Simulation summary

hybrid DFT (HSE06) predicts that N on O's site next to Si on Hf's site in HfO2 (Pca21) (charge 0, spin 1/2, on the O site with 3 Hf at a mean 2.10 Å, about C1 symmetry, nucleus: O with 3 Hf at 2.01 to 2.16 Å, 2.88 Å from the atom with the most spin) (remark: this charge is never the stable one; the electron may be partly the host's own) has a ¹⁷O HFC principal value Aii (lowest in magnitude) of -3.07 MHz, an intermediate-magnitude principal value of the ¹⁷O hyperfine tensor of -3.15 MHz, a ¹⁷O A-tensor eigenvalue of largest magnitude of -11.6 MHz and a core spin-polarisation contribution to A_iso(¹⁷O) of 2.09 MHz.
hybrid DFT (HSE06) gives the Ge–Ge complex (Ge_Zr–Ge_Zr) in baddeleyite (zirconium(IV) oxide) (charge -1, spin 1/2, about C1 symmetry, nucleus: O with 1 Ge at 1.84 Å and 2 Zr at 2.07 to 2.15 Å, 1.84 Å from the atom with the most spin) (remark: this charge is never the stable one) a ¹⁷O HFC principal value Aii (lowest in magnitude) of -36.6 MHz, an intermediate-magnitude principal value of the ¹⁷O hyperfine tensor of -36.8 MHz, a ¹⁷O A-tensor eigenvalue of largest magnitude of -78.2 MHz and a core spin-polarisation contribution to A_iso(¹⁷O) of 10.7 MHz.